DFT results

At the DFT (PBE) level, In2Al2AsPSb2 in Pm, No. 6 shows an atomic volume of 28.9 A^3/atom.
According to DFT-LDA, the (0 1 0) surface plane of PdAuSn8 in C222, No. 21 (slab thickness = 17.3 Å) (remark: doubtful) has a D(E) averaged from about 0.2 eV below to about 0.2 eV above E_F of 0.446 states/eV per atom.
At the revPBE level, the (001) surface of NiAl4 in I4/m (5.8 Å film) shows a work function φ of 4.39 eV.
At the DFT (PBEsol) level, a two-dimensional crystal of ThTe2I2 in C2/m, No. 12 (layer number N = 1) shows an ionization potential of 5.50 eV.
According to DFT (PBE), the (100) surface of Mg2SnSiN4 in I-4 (9.5 Å film) (remark: doubtful: the gap is so narrow that the bands may be crossed or inverted) has a theoretical E_g (direct) of 0.021 eV.
According to PET-MAD-S 1.6 (machine-learned potential), the (11-20) surface plane of GaAlN2 in P3m1, No. 156 (slab thickness = 9.4 Å) has a surface energy σ of 2.17 J/m2.
According to DFT (PBE), the (11-20) surface plane of R8 Ge (H-capped slab of thickness 11.1 Å) has an ionization potential of 4.32 eV.
At the r2SCAN+D4 level, a neutral As-on-Ga antisite (As_{Ga}) (site 2 of 3) in Ga3AlAs4 in P1, No. 1 (biaxially strained by +1% in the (001) plane ({311} in cubic notation), cell of 32 atoms, elemental reference states) (remark: doubtful: it includes the strain energy of another functional's geometry) shows an E_form of 2.34 eV.